| Crystal | Space group | Theory | Result | observed |
|---|---|---|---|---|
| rhombohedral Cs<sub>3</sub>La<sub>3</sub>PuO<sub>8</sub> | R-3m | r2SCAN+U | mean Bader effective charge Q<sub>B</sub> of Cs 0.81 e; mean Bader effective charge Q<sub>B</sub> of La 2.08 e; mean Bader effective charge Q<sub>B</sub> of Pu 2.36 e; mean Bader effective charge Q<sub>B</sub> of O -1.38 e | - |
| Ba2PdSi | R3m | r2SCAN+rVV10 | ΔH<sub>f</sub> -0.6 eV/atom | - |
| orthorhombic Sc<sub>6</sub>Pd<sub>5</sub>Al | Cmmm | DFT-r2SCAN | plasma frequency 4.49 eV; r.m.s. Fermi speed 4.68 ×10⁵ m/s; product of resistivity and mean free path 12.0 ×10⁻¹⁶ Ω m²; ω<sub>p</sub>,min 4.21 eV; largest intraband plasma frequency 4.66 eV; electrical resistivity times electron mean free path (ρ·λ) for transport along the best axis 11.1 ×10⁻¹⁶ Ω m² | - |
| rhombohedral ordered Mg<sub>0.5</sub>Cd<sub>0.5</sub>O | R3m | DFT-r2SCAN | bandgap pressure coefficient α<sub>P</sub> 6.2 meV/GPa; computed V(dE_g/dV) -0.68 eV; computed volume deformation potential of the minimum direct band gap -0.68 eV; K 110 GPa | - |
| orthorhombic Pd<sub>5</sub>CuAl<sub>6</sub> | Cmmm | DFT-r2SCAN | mean Bader effective charge Q<sub>B</sub> of Pd -1.92 e; mean Bader effective charge Q<sub>B</sub> of Cu -1.00 e; mean Bader effective charge Q<sub>B</sub> of Al 1.77 e | - |
| orthorhombic Ti<sub>2</sub>Pd<sub>8</sub>Ge | Immm | DFT-r2SCAN | R at λ = 450 nm 60 %; R at λ = 550 nm 59 %; R at λ = 633 nm 57 %; R at λ = 650 nm 56 % | - |
| orthorhombic (SF<sub>3</sub>)(BF<sub>4</sub>) | Pnma | DFT-HSE06 | computed E<sub>gap</sub> 7.6 eV | - |
| Rb3CaCe2S6 | C2/m | r2SCAN+rVV10 | mean Bader basin volume V<sub>Bader</sub> of Rb 27.9 Å³; mean Bader basin volume V<sub>Bader</sub> of Ca 13.8 Å³; mean Bader basin volume V<sub>Bader</sub> of Ce 19.4 Å³; mean Bader basin volume V<sub>Bader</sub> of S 34.2 Å³ | - |
| triclinic Na<sub>5</sub>Bi(P<sub>2</sub>O<sub>7</sub>)<sub>2</sub> | P-1 | DFT-r2SCAN | number of 6s electrons per bismuth atom in filled states 1.8; centre of gravity of the occupied Bi 6s states with respect to the top of the valence band -7.81 eV; number of 6p electrons per bismuth atom in filled states 1.2; centre of gravity of the occupied Bi 6p states with respect to the top of the valence band -4.26 eV; number of 3p electrons per phosphorus atom in filled states 1.1; centre of gravity of the occupied P 3p states with respect to the top of the valence band -4.95 eV | - |
| Ta2RhCu | P4mm | DFT-r2SCAN | modulus of rigidity (G) 58.1 GPa; Young modulus 161 GPa; Poisson's ratio (μ) 0.38; ρ 14.2 g/cm^3; K 226 GPa; universal anisotropy index A^U 6.2 | - |
| Rb2LaNpTe4 | P2/m | r2SCAN+rVV10 | shortest Np–Te bond length 3.19 angstrom; shortest La–Te bond length 3.23 angstrom; shortest Rb–Te bond length 3.63 angstrom | - |
| orthorhombic AgScSnSe<sub>4</sub> | Imma | r2SCAN+rVV10 | optical dielectric constant (real part, 633 nm) 10; Im(ε) at 633 nm 3.8 | - |
| orthorhombic YSc<sub>2</sub>RhPd<sub>2</sub>Sn<sub>3</sub> | Amm2 | DFT-r2SCAN | rhodium electric field gradient (V<sub>zz</sub>) 10.3 ×10²¹ V/m²; quadrupole asymmetry parameter for rhodium 0.10; palladium electric field gradient (V<sub>zz</sub>) 12.7 ×10²¹ V/m²; quadrupole asymmetry parameter for palladium 0.09; Pd NQCC (absolute value) 203 MHz; highest NQR transition frequency for Pd 60.8 MHz | - |
| orthorhombic Ir<sub>6</sub>Zn<sub>5</sub>Sn | Immm | DFT-r2SCAN | number of 5p electrons per tin atom in filled states 2.9; normalized first moment of the occupied Sn 5p projected density of states about E<sub>F</sub> -4.94 eV | - |
| (NH4)2Cd3(SO4)3(OH)2·2H2O | Cmc21 | r2SCAN+rVV10 | mean Bader effective charge Q<sub>B</sub> of N -1.17 e; mean Bader effective charge Q<sub>B</sub> of H 0.56 e; mean Bader effective charge Q<sub>B</sub> of Cd 1.42 e; mean Bader effective charge Q<sub>B</sub> of S 4.06 e; mean Bader effective charge Q<sub>B</sub> of O -1.37 e | - |
| triclinic C<sub>12</sub>H<sub>14</sub>Cl<sub>2</sub>N<sub>2</sub>OS | P-1 | r2SCAN+rVV10 | E(VB) − E(VB−1) 0.02 eV | - |
| trigonal CsAgGa<sub>2</sub>Br<sub>8</sub> | P-3 | r2SCAN+rVV10 | electron DOS mass m<sub>de</sub> 0.37 m_e; electron effective density of states (Nc) at room temperature 5.7e+18 cm⁻³; energy of the next conduction band above the lowest one 0.81 eV; valence-band hole effective mass 4.3 m_e; density of states effective mass of holes 8.2 m_e; 300 K effective density of valence-band states N<sub>V</sub> 5.9e+20 cm⁻³ | - |
| tetragonal Rh<sub>3</sub>Ir<sub>4</sub> | I4/mmm | DFT-r2SCAN | L* 91; colour parameter a* -1; color parameter b* 1; C* value in CIELAB color space 2 | - |
| orthorhombic Hf<sub>5</sub>Ge<sub>2</sub>Si<sub>2</sub> | Cmce | DFT-r2SCAN | mean Bader basin volume V<sub>Bader</sub> of Hf 15.0 Å³; mean Bader basin volume V<sub>Bader</sub> of Ge 24.7 Å³; mean Bader basin volume V<sub>Bader</sub> of Si 21.0 Å³ | - |
| BaHfSi2O7 | C2 | DFT-r2SCAN | elastic constant C<sub>11</sub> 304 GPa; elastic constant C<sub>12</sub> 80.0 GPa; elastic constant C<sub>13</sub> 97.5 GPa; elastic constant C<sub>22</sub> 175 GPa; elastic constant C<sub>23</sub> 121 GPa; elastic constant C<sub>33</sub> 213 GPa | - |
| tetragonal HfTiZn | P4/mmm | DFT-r2SCAN | interband contribution to ε<sub>2</sub> at 3 eV 13; interband contribution to ε<sub>2</sub> at 5 eV 7.7 | - |
| hexagonal CdS | P6<sub>3</sub>mc | r2SCAN+rVV10 shifted to the HSE06 gap | long-wavelength refractive index 2.29; electronic dielectric constant 5.24; index of refraction at 589 nm 2.50; long-wavelength Δn 0.003; birefringence (λ = 589 nm) 0.002; direct optical absorption onset E<sub>onset</sub> at 1 μm⁻¹ 2.21 eV | CdS (greenockite, P63mc): refractive index = 2.506 (at 589 nm); CdS (hexagonal, P63mc): size of the birefringence = 0.023 (at 589 nm); CdS (wurtzite, P63mc): electronic permittivity = 5.2 (298 K) |
| Rb3BeF5 | I4/mcm | r2SCAN+SOC | SOC-induced valence-band spin splitting 0.00 meV; valence-band spin-splitting coefficient α 0.00 eV Å; spin-splitting energy ΔE (CB) 0.00 meV; linear spin-splitting coefficient of the conduction band 0.00 eV Å | - |
| CoNi15Zn4 | P4/mmm | DFT-r2SCAN | magnetic moment on the cobalt atom 2.16 μ_B | - |